Calculated properties

Within PBE+D4, TlAlP2 (space group No. 160) is found to have a formation energy of -0.16 eV per atom.
Sn2CN4 (space group No. 41) was studied in PBEsol, where its formation energy equals 0.26 eV per atom.
Within LDA, TaWCrP3 (space group No. 156) is found to have a formation energy of -0.69 eV per atom.
Within PET-MAD-S 1.6 (machine-learned potential), In2GaSb2As (space group No. 8) is found to have a formation energy of -0.27 eV per atom.
SrFe2Bi2 (space group No. 6) was studied in PBE, where its formation energy equals 0.10 eV per atom.
InGa4AlN6 (space group No. 8) was studied in PET-OMat-S (machine-learned potential), where its formation energy equals -0.55 eV per atom.
MnGeO4 (space group No. 65) was studied in PBE, where its formation energy equals -1.65 eV per atom.
Within PBE+D3(BJ), SnCdTe2 (space group No. 187) is found to have a formation energy of -0.06 eV per atom.
Y2Ag2MgSn (space group P3m1) was studied in LDA, where its formation energy equals -0.41 eV per atom.
Within PBE, Zr2As3Se (space group No. 99) is found to have a formation energy of -0.95 eV per atom.
NbWMo2S8 (space group No. 44) was studied in PBE+D3(BJ), where its formation energy equals -1.04 eV per atom.
Within revPBE, TiP2S6 (space group No. 43) is found to have a formation energy of -0.66 eV per atom.
Within SevenNet-0 (machine-learned potential), ZrPtS2Se2 (space group No. 10) (remark: doubtful: it includes the strain energy of another functional's geometry) is found to have a formation energy of -0.82 eV per atom.
Within LDA, Zr3Nb3C4 (space group No. 156) is found to have a formation energy of -0.57 eV per atom.
Within MACE-MPA-0+D3(BJ) (machine-learned potential), In2SeS (space group P-1) is found to have a formation energy of -0.55 eV per atom.
In2BSb3 (space group No. 164) was studied in revPBE+D3(BJ), where its formation energy equals 0.32 eV per atom.
WMo2ReS8 (space group No. 25) was studied in rev-vdW-DF2, where its formation energy equals -0.87 eV per atom.
Within SCAN, SrAlSnH (space group No. 156) is found to have a formation energy of -0.54 eV per atom.
Within LDA, TiNbCo4 (space group No. 216) is found to have a formation energy of -0.33 eV per atom.
Within PET-MAD-S 1.6 (machine-learned potential), InBN2 (space group No. 187) (remark: doubtful: it includes the strain energy of another functional's geometry) is found to have a formation energy of 1.09 eV per atom.
Cd4HgTe5 (space group P3m1) was studied in PBEsol, where its formation energy equals -0.32 eV per atom.
Within r²SCAN, Zr3HfS8 (space group R-3m) (remark: doubtful: it includes the strain energy of another functional's geometry) is found to have a formation energy of -1.49 eV per atom.
AuFeOSe (space group No. 67) was studied in PBE, where its formation energy equals -0.25 eV per atom.
Within WC, zirconium germanate (ZrGeO4) (space group No. 115) is found to have a formation energy of -2.43 eV per atom.